Simulation summary

| Formula | System | Method | Remark | Result |
|---|---|---|---|---|
| Ge diffusion along the coincidence interface of Cu(111) with Ti-terminated TiN(111) | matched at 4:3 surface cells, rotated by 30°, TiN strained by -2.4% and -2.4% | DFT-r2SCAN | this method missed its lab check; an idealized interface | ΔE for moving the solute from its most stable bulk Cu site to the segregation site (negative = downhill) -0.57 eV |
| Ru-decorated Σ13 [001](320) symmetrical tilt boundary in fcc copper | 1.45 solutes per nm² of boundary | DFT-PBEsol | the same calculation in r2SCAN missed its lab check | E_seg at the most stable site (reference: most stable site in bulk Cu, negative = bound) -0.16 eV |